Computed values

A Ga atom (bonded to 4 O; 3.71 Å from the defect) at interstitial H (charge -1; as H on metal; nearest metals Ga at 1.6 Å, Zn at 1.8 Å, Ga at 2.9 Å, Ga at 3.2 Å and Zn at 3.2 Å) in amorphous gallium zinc oxide with an atomic Ga:Zn ratio of 2:1 was studied in LAK on r2SCAN geometries (remark: such values missed their lab check; a learned potential made the glass; usually not the lowest form at this charge), where its ⁷¹Ga C_Q equals 11.3 MHz.